r2SCAN run on SiO2 in P41212, α-cristobalite, uniaxial tension along [110], other stresses relaxed (remark: the structure may change to another form before the highest stress; past the first instability in r2SCAN) finished: length of the most stretched Si–O bond at 15% tensile strain = 1.616 Å, length of the most stretched Si–O bond at 15.3% tensile strain = 1.617 Å, length of the most stretched Si–O bond at 15.6% tensile strain = 1.617 Å, length of the most stretched Si–O bond at 16.2% tensile strain = 1.618 Å, length of the most stretched Si–O bond at 17.5% tensile strain = 1.620 Å, length of the most stretched Si–O bond at 20% tensile strain = 1.627 Å